DFT results

Q: What does GGA-PBEsol give for a random distribution of Cu on the Ru sublattice of ruthenium monoaluminide (RuAl) in Pm3̄m, No. 221 (6.1 per 100 lattice sites, or 12% of the Ru sites)?
A: The density of states at the Fermi level is 0.65 states/(eV atom).

Q: What does LDA on PBEsol geometries give for Al₃Ir (amorphous) (melt-quenched) (remark: a learned potential made the glass)?
A: The density of states at the Fermi level is 0.28 states/(eV atom) and the energy above the P63/mmc crystal is 0.158 eV/atom.